Simulation summary

compound  symmetry  case  experimental value  method  remark  formation energy from the elements [eV/atom]
NiIr2Si2  P-3m1  -  -  DFT-r2SCAN  -  -0.59
cubic LiNi3  Pm-3m, No. 221  -  -  DFT-PBEsol  -  0.06
triclinic Fe2YLaC4  P1, No. 1  2/2 superlattice  -  DFT-PBEsol  doubtful  -0.28
AgAlGaS3Br  Pm  2 + 2 superlattice  -  DFT-PBEsol  -  -0.77
monoclinic NbHfSi2C4  Pm, No. 6  1/1 superlattice  -  DFT-HSE06  doubtful: it includes the strain energy of another functional's geometry  -0.06
tetragonal InAlCu2V2  P4mm, No. 99  1/1 superlattice  -  DFT-r2SCAN  -  -0.10
Mg3Cd3SeSTe4  Cm  2 + 2 superlattice  -  DFT-HSE06  -  -0.90
MnNbCo4  F-43m  1 + 1 superlattice  -  SCAN  doubtful: it includes the strain energy of another functional's geometry  -0.16
orthorhombic VTiB2  Pmc21, No. 26  1/1 superlattice  -  MACE-MPA-0 (machine-learned potential)  -  -0.85
cubic calcium metasilicate perovskite  -  -  CaSiO3 (α (cyclowollastonite), P-1): formation enthalpy = -1628.4 kJ/mol, or -3.3754 eV/atom (298.15 K)  DFT-r2SCAN  -  -3.08
tetragonal Al4Y6CdMg  P4/mmm, No. 123  2/2 superlattice  -  r2SCAN+SOC  -  -0.41
rhombohedral Ru3VNbGe2  R3m, No. 160  2/2 superlattice  -  DFT-PBEsol  -  -0.37